At the r2SCAN-D4//ωB97X-D3(BJ) level, the gas-phase dissociation Si(CH2Ph)(OMe)3 → Si(CH2Ph)(OMe)2 + OCH3 (remark: not checked against measurements) shows a bond dissociation energy at 0 K of 4.88 eV.
At the a collision-limit estimate on CCSD(T)//PBE0-D3(BJ) with Lindemann falloff level, the gas-phase reaction SiI(CH3)3 → SiI(CH3)2 + CH3 (remark: not checked against measurements) shows a log10 of an upper bound on the rate constant in s⁻¹ (300 °C, in 100 Pa of N2) of -15.4.
According to HISS, interstitial O2 in low-density a-InGaZnO4 (5.24 g/cm³) (at a site beside a void where it rests at charge 0 as a triplet O2 molecule, with O bonded to no metal, and O bonded to no metal) (remark: a learned potential made the glass; not checked against measurements, and a related check on crystals missed; one site in one model; includes a lasting rearrangement of the glass) has an effective correlation energy U of 0.43 eV.
According to transition-state theory with Eckart tunneling on ωB97M-V//ωB97X-D3(BJ), the gas-phase ligand exchange RuCp2 + AlH3 → RuHCp + AlH2Cp (remark: not checked against measurements; in ωB97M-V at 300 °C it's limited by the products' separation, so only an upper bound; one step's saddle wasn't found in DFT) has a log10 of the rate constant in cm³ molecule⁻¹ s⁻¹ (100 °C, high-pressure limit) of -44.2, a log10 of the rate constant in cm³ molecule⁻¹ s⁻¹ (200 °C, high-pressure limit) of -36.0, a log10 of the rate constant in cm³ molecule⁻¹ s⁻¹ (300 °C, high-pressure limit) of -30.7 and a log10 of the rate constant in cm³ molecule⁻¹ s⁻¹ (400 °C, high-pressure limit) of -26.9.
According to HSE06 ΔSCF on r2SCAN+rVV10 geometries, a surface Zr atom (bonded to 7 O, and to F of the adsorbate; 1.6 Å below the adsorbate-free surface's top heavy atom) beside reacted SiF4 (split into F3Si (on O and Zr) and F (on Zr)) on clean (-111) face of ZrO2 in the monoclinic phase (coverage 0.75 per nm²) (remark: its lab check passed, but had no case like this; other products may be lower; less sure for a transition metal in a compound) has a core-level Zr 3d5/2 binding-energy shift (relative to the substrate's own line) of 0.27 eV.
At the r2SCAN ΔSCF on r2SCAN+rVV10 geometries level, a surface O atom (bonded to 3 Mo, and to Si of the adsorbate; 0.3 Å above the adsorbate-free surface's top heavy atom) beside reacted Si(nPr)Cl3 (split into C3H7Cl2Si (on O) and Cl (on Mo)) on half-monolayer (2×1) phase of O in triply coordinated sites on Mo(110) (coverage 0.89 per nm²) (remark: its lab check passed, but had no case like this; other products may be lower) shows a core-level O 1s binding energy (from the Fermi level, calibrated to one measured line) of 531.77 eV.
At the rev-vdW-DF2//r2SCAN+rVV10 level, the reaction H(g) → H(surface) on H-adsorbed RuAl(110) (θ = 1.0 H/nm², initially adsorbate-free surface) (1.00 nm² cell) (remark: r2SCAN+rVV10 missed its lab check; r2SCAN+rVV10's magnetism here may be an artefact) shows a mean reaction energy (from zero up to this coverage) of -3.07 eV.
At the r2SCAN on r2SCAN+rVV10 geometries level, a C atom (bonded to 3 H and N; one of 3 alike) of intact adsorbed AlH3(NMe3) on Ru(0001) surface with a 1/4 ML p(2×2) oxygen adlayer in hcp hollow sites (coverage 0.99 per nm²) (remark: at best metastable, as a reacted form is lower) shows a Bader charge of C (ground state) of 0.30 e and a range of the initial-state C 1s shifts over the like atoms (highest less lowest) of 0.25 eV.